Simulation summary

According to PBEsol on r2SCAN+rVV10 geometries, a vacuum-separated ZrO2 (001) slab containing 6 cation planes and constructed from the antipolar orthorhombic structure (space group Pbca) (10.1 × 5.3 × 5.1 Å cell setting, bare surfaces, 1 Zr replaced by Sr in the 2nd cation layer and 1 O removed from the slab per 53 Å² cell) (remark: the same calculation in r2SCAN+rVV10 missed its lab check; includes a lasting rearrangement of the host; the doped film is only metastable with the dopants in the middle; includes a rearrangement of a face with the dopants in the middle) has a segregation energy from the film's middle (negative if favorable) of -1.102 eV per Sr.
At the r2SCAN+rVV10 level, an M-phase (P21/c) Hf0.5Zr0.5O2 (001) film with 6 layers of metal ions and vacuum on both sides (alternate Hf and Zr planes, 2×1 cell, no passivation, 1 Sr for Hf and 1 V_O per 53 Å² of cell area, dopants in the topmost cation layer of the face with the lower vacuum level before doping) (remark: this method missed its lab check; includes a lasting rearrangement of the host) shows a segregation energy from the film's middle (negative if favorable) of -2.473 eV per Sr.